| Compound | System | Functional | Remark | Result |
|---|---|---|---|---|
| the product complex of the gas-phase protolysis Ru(EtCp)(dmpd) + N2H4 → Ru(NH2NH)(EtCp) + Hdmpd | singlet; Hdmpd: 2,4-dimethyl-1,3-pentadiene, dmpd: 2,4-dimethylpentadienyl | ωB97X-D3(BJ) | - | H-C distance (bond that the reaction forms) 1.10 Å; H-C Mayer bond order (bond that the reaction forms) 0.95 |
| substitutional H on an O site (H_O) in amorphous InGaZnO4 quenched at 270 K/ps | charge state +1, H–Zn bonds 1.78 and 1.85 Å, H–In bond 2.28 Å, shortest H–O distance 2.83 Å | DFT-r2SCAN | a learned potential made the glass; this method's wavenumbers just missed their lab check | highest harmonic wavenumber of H 1148 cm-1; Bader charge of H -0.48 e |
| AlH(CH3)2Br(ads) → Al(CH3)2Br(ads) + H(ads) on Al-terminated Al3Ta(110) | - | r2SCAN+rVV10//rev-vdW-DF2 | the same calculation in rev-vdW-DF2 missed its lab check | activation barrier from the adsorbed reactant 0.23 eV |
| gas-phase reaction NbF2 → NbF + F | - | PBE0-D3(BJ) | not checked against measurements | bond dissociation enthalpy at 298 K 628.5 kJ/mol; reaction entropy at 298 K and 1 bar 121 J/(mol K) |
| tetragonal P4mm BaTiO3(001) slab between two Ru-terminated RuAl(001) contacts held at the same potential | 17 cation planes thick, ending in BaO, CsCl-type RuAl strained to fit the film, abrupt single-domain model, at the interface that the polarization points away from | r2SCAN+rVV10 | not checked against measurements; the electrode is strained by up to 5.9% | distance from the film's outermost cations to the electrode's first plane 2.54 Å; buckling of the electrode's first plane 0.36 Å; Bader charge of the nearer half of the electrode 0.71 e/nm²; mean Bader charge of the film's outermost O -1.24 e; greatest height of the film's O beyond its outermost cations 0.31 Å |
| dissociation of gaseous NiFCl⁺ into NiF and Cl⁺ | - | ωB97M-V//ωB97X-D3(BJ) | not checked against measurements; a ground state's spin is unsure | dissociation energy at 0 K 5.42 eV |
| Gd-doped wurtzite AlN with Gd on 33.3% of cation sites | (0001) film, biaxial strain ε = 0%, one quasi-random cation arrangement in an Al32Gd16N48 cell | r2SCAN+rVV10 | this method missed its lab check | electromechanical coupling kt² 10.2 % |
| bare Mo(110) | ordered monolayer of the thiol C6H6S (R-SH → RS* + ½ H2, R = phenyl) | optB88-vdW on rev-vdW-DF2 geometries | not checked against measurements; a small difference, which magnifies errors | reaction energy per added molecule (on going from 3.58 to 4.09 per nm², negative if favourable) -2.2 eV; reaction energy per added molecule (on going from 4.09 to 4.77 per nm², negative if favourable) -3.2 eV |